Computed values

α-cristobalite SiO2(101) with 4.9 single silanols per nm², etch step (*O)3GeF + HF(g) + H2O(g) → (*O)2GeF2 + *OH + H2O(g) (HF breaking the Ge-O back bond, with H2O as the proton's relay; Ge in place of the reacting Si atom), 1.63 nm² cell
functional: HSE06-D3(BJ)//r2SCAN+rVV10 with a CCSD(T) cluster correction
remark: r2SCAN+rVV10 missed its lab check on barriers; a barrierless path may exist; a higher saddle may lie on the way; a lower path may exist; the saddle covers only a later part of the step; the saddle covers only part of the step
reverse barrier (from the adsorbed products): 0.20 eV

amorphous-phase InGaZnO4, Zn atom (bonded to 5 O; to 4 O without the defect; 3.83 Å from the defect) at an O vacancy holding two H (charge 0; as two H on metals; the missing O was bonded to 1 Ga and 2 Zn; nearest metals Zn at 1.5 Å, Zn at 2.7 Å, Zn at 2.8 Å, Zn at 3.5 Å and Ga at 3.5 Å)
functional: r2SCAN
remark: not checked against measurements; a learned potential made the glass; the structure isn't a minimum in HSE06; includes a lasting rearrangement of the glass; with the core hole its sign may differ
initial-state Zn 1s binding-energy shift (relative to its element's mean in the defect-free film): 0.07 eV
initial-state Zn 1s binding-energy shift (relative to the same atom without the defect): -0.46 eV